Calculated properties

When the (110) surface of Mg4RhNi (P4/mmm) (4.4 Å film) is calculated with GGA-PBEsol, the WF is 3.74 eV.
We ran r2SCAN meta-GGA on the monoclinic FrVTe₂(001) surface (C2/c) (film thickness 11.3 Å) (remark: doubtful: the cell's symmetry or starting geometry may have kept it from a lower structure) and found that its WF is 4.11 eV.
We ran DFT-LDA on the trigonal Pt₃Pd₂Cu(101̄0) surface (P3̄m1) (film thickness 4.7 Å) and found that its WF is 5.81 eV.
When a (100) surface slab of Sc₂Pt₂Ga (thickness t ≈ 8 Å (ordered-cell indices), In substitution at the outermost Ga sites) is calculated with HSE12s+SOC, the WF is 4.39 eV.
We ran GAM on the tetragonal Ta₃WRu₂(101) surface (P4/mmm) (film thickness 9.0 Å) and found that its WF is 4.10 eV.
We ran rev-vdW-DF2 on a (100) surface slab of Sc₂Se (≈7 Å thick, Sc → Ag substitution at the outermost Sc sites) and found that its WF is 4.29 eV.
When the tetragonal CoPtNi₂(100) surface (I4/mmm) (film thickness 5.4 Å) is calculated with GGA-PBEsol, the WF is 5.07 eV.
We ran GGA-PBEsol on the (110) surface of Ba3Pb5 (Cmcm) (14.0 Å film) and found that its WF is 2.97 eV.
We ran GGA-PBEsol on the monoclinic Sn₅Te₆(110) surface (C2/m) (film thickness 12.4 Å) and found that its WF is 4.63 eV.
When the cubic TaNbWRu(110) surface (F4̄3m) (film thickness 9.0 Å) is calculated with r²SCAN+SOC, the WF is 4.63 eV.
When the cubic Mg₂Rh₆C(111) surface (Fm3̄m) (film thickness 9.0 Å) is calculated with GGA-PBEsol, the WF is 4.77 eV.
We ran WC on the (110) surface of LaAgInGa (F-43m) (7.5 Å film) (remark: doubtful) and found that its WF is 3.49 eV.
When the rhombohedral La₄ZnAl₂(101̄1) surface (R3̄m) (film thickness 8.9 Å) is calculated with rev-vdW-DF2, the WF is 3.10 eV.
We ran rMS-RPBEl on the tetragonal Ge₂C(110) surface (I4₁/amd) (film thickness 7.4 Å) and found that its WF is 4.97 eV.
We ran mBEEF on the (110) surface of MnRuNiGa (F-43m) (8.3 Å film) and found that its WF is 4.59 eV.
When the monoclinic RhPt₂Pd₈(001) surface (C2/m) (film thickness 11.8 Å) is calculated with HSE06 hybrid DFT, the WF is 4.94 eV.
When the monoclinic Fe₉Ge(010) surface (C2/m) (film thickness 7.9 Å) is calculated with HSE12s, the WF is 4.36 eV.
We ran vdW-DF-C09 on the (100) surface of Cu2GeSeTe2 (Imm2) (8.5 Å film) and found that its WF is 5.02 eV.
When a (100) surface slab of RuB₂ (ruthenium diboride) (≈10 Å thick, Ru → Ir substitution at the outermost Ru sites) is calculated with GGA-PBEsol, the WF is 5.29 eV.
We ran SCAN+rVV10 on the cubic PuRh₃(111) surface (Pm3̄m) (film thickness 6.8 Å) and found that its WF is 4.02 eV.
We ran r2SCAN meta-GGA on the (101) surface of Mg2Sc2Zr (I4/mmm) (9.5 Å film) and found that its WF is 3.40 eV.
We ran GGA-PBEsol on a (10-10) film of Ca2Ag (about 7 Å thick, with Mg for the outermost Ca) and found that its WF is 3.18 eV.
We ran WC on the orthorhombic Zr₂Ru₃PdSi₃(110) surface (Amm2) (film thickness 3.5 Å) and found that its WF is 4.04 eV.
We ran HSE06 hybrid DFT on the orthorhombic Ni₅Ga₆(001) surface (Immm) (film thickness 17.8 Å) and found that its WF is 4.68 eV.